Calculated properties

r2SCAN+D3(BJ) predicts that TeS2 in No. 164 has a bulk modulus B of 32 GPa.

HSEsol predicts that Pd4Ni2Co6Fe3 in No. 8 (Cm order with 67% unlike pairs) (remark: doubtful: the cells may be in different spin or electronic states, so their differences needn't come from the stated change) has a DOS within ~0.4 eV of E_F of 0.370 states/eV per atom and an electron spin polarization in an energy window around E_F of -43.27 %.

r2SCAN+D3(BJ) predicts that C8H12S4 in No. 2 has an average electron effective mass of 2.50 mₑ.

revTPSS predicts that ZrHfN2 in No. 166 (remark: doubtful: it includes the strain energy of another functional's geometry) has a relative energy E_rel (reference: P-6m2 structure) of -44.66 meV per atom.

HISS gives AlFe4Hf5 in No. 123 a DOS within ~0.2 eV of E_F of 0.271 states/eV per atom and a largest local spin magnetic moment μ_spin of 1.668 Bohr magnetons.

MS2 gives TiN in No. 187 a DOS within ~0.4 eV of E_F of 0.478 states/eV per atom, an electron spin polarization in an energy window around E_F of 34.07 % and a largest local spin magnetic moment μ_spin of 0.567 Bohr magnetons.

GGA-PBEsol gives ZnSb2SeSCl2 in No. 8 (on the lattice of HgSb2SeSCl2) a computed minimum direct band gap of 0.768 eV.

GGA-PBEsol gives Mo2Ta3CN4 in No. 156 a ΔH_f of -0.9 eV atom⁻¹.

r2SCAN+rVV10 predicts that Ni3P2 in P-4m2 has a DOS within ~0.2 eV of E_F of 0.705 states/eV per atom.

r2SCAN meta-GGA predicts that AlGa3PAs3 in No. 156 (-1% biaxial strain in the (10-10) plane) has an average electron effective mass of 0.16 mₑ.

GFN1-xTB (tight binding) predicts that MoW2Se6 in No. 187 (remark: doubtful: it relaxed to a cell whose proportions differ from the given one's by over 8%) has a computed minimum direct band gap of 1.321 eV.

rev-vdW-DF2 predicts that Al4Ga4TeSe7 in No. 156 (+0.75% biaxial strain in the (0001) plane) has a computed minimum direct band gap of 0.810 eV.

SevenNet-l3i5 (machine-learned potential) gives Ga5Zr3 in No. 47 (remark: doubtful: it relaxed to a cell whose proportions differ from the given one's by over 8%) an atomic volume of 18 Å3/atom.

TM predicts that Ir2ZnGe in No. 225 has an atomic volume of 14 Å3/atom.

DFT-LDA predicts that NbTlBa2O6 in No. 148 has a computed minimum direct band gap of 2.452 eV.

r2SCAN+D3(BJ) gives Zn6ZrY5 in No. 71 a DOS within ~0.4 eV of E_F of 0.773 states/eV per atom.

DFT-LDA predicts that WK4O5 in No. 79 has a computed minimum direct band gap of 3.020 eV.

PBEsol+SOC predicts that Ni3Co5 in No. 65 has a net spin moment of 1.3 μ_B/atom.

vdW-DF2 predicts that NiPtFeMn in No. 47 has a net spin moment of 1.6 μ_B/atom.

GGA-PBEsol gives Sc6IrCo5 in Cmmm a net spin moment of 0.0 μ_B/atom.

HSE06 hybrid DFT predicts that PtCs2IClBr2 in No. 6 has a computed minimum direct band gap of 2.921 eV, a Hill-averaged shear modulus G_H of 4.91 GPa, an isotropic Young's modulus in the Voigt–Reuss–Hill (VRH) scheme of 12.27 GPa, a ν_VRH of 0.249, a longitudinal sound velocity v_l (polycrystalline) of 1.867 km/s and a transverse wave speed c_T in a polycrystalline solid of 1.079 km/s.

HSE06 hybrid DFT gives CuCo3MoTa in No. 160 an atomic volume of 13 Å3/atom.

GGA-PBEsol predicts that WV2CrN4 in No. 187 (+3% uniaxial strain along [0001]) has an atomic volume of 9 Å3/atom.

GGA-PBEsol predicts that L21 GaCo2Zr has a density of 8.695 g/cm^3, an average nearest-neighbor distance ⟨d_NN⟩ of 2.586 Å, a lattice parameter along the a axis of 5.972 Å and a ⟨d⟩ from the Co site to its 8 NNs of 2.586 Å.